Calculated properties

We ran r²SCAN+rVV10 on an inhibitor layer of pyridine (bound by pyridine → pyridine*) on clean (0001) surface of ruthenium (1.57 nm² cell, 0.6 molecules per nm²) and found that its mean d_C-Ru at the adsorbate-surface interface is 2.32 Å, its mean d_N-Ru at the adsorbate-surface interface is 2.08 Å, its mean charge of a molecule's largest adsorbed fragment from Bader analysis is -0.52 e and its change in the cell's dipole moment from the uninhibited surface (positive if its positive end points outward) is 0.48 e Å.